- AgAsO3 (space group R-3, No. 148): r2SCAN meta-GGA shear modulus G 32 GPa, tensile modulus 88 GPa
- AgSbS (space group Pnma, No. 62): r2SCAN+rVV10 shear modulus G 10 GPa, tensile modulus 28 GPa
- Ca3Al2Ge3O12 (space group Ia-3d): r2SCAN meta-GGA shear modulus G 94 GPa, tensile modulus 234 GPa
- perovskite yttrium chromite: r2SCAN+U shear modulus G 106 GPa, tensile modulus 272 GPa
- Bi3Sr4 (space group I-43d, No. 220): r2SCAN meta-GGA shear modulus G 16 GPa, tensile modulus 40 GPa
- CaSrH4 (space group Pnma, No. 62): r2SCAN meta-GGA shear modulus G 32 GPa, tensile modulus 77 GPa
- BiAu2 (space group Fd-3m, No. 227): r2SCAN+D4 shear modulus G 26 GPa, tensile modulus 71 GPa
- Zr3SiO (space group Cmcm, No. 63): r2SCAN meta-GGA shear modulus G 93 GPa, tensile modulus 234 GPa
- HfZr2Rh3 (space group Immm): r2SCAN meta-GGA shear modulus G 62 GPa, tensile modulus 167 GPa
- SnCaTe2 (space group R-3m, No. 166): r2SCAN+rVV10 shear modulus G 26 GPa, tensile modulus 65 GPa
- Mo2ZnCuO8 (space group P1, No. 1): r2SCAN+U shear modulus G 22 GPa, tensile modulus 59 GPa
- Mg3SrSi4O12 (space group C2, No. 5): r2SCAN meta-GGA shear modulus G 68 GPa, tensile modulus 170 GPa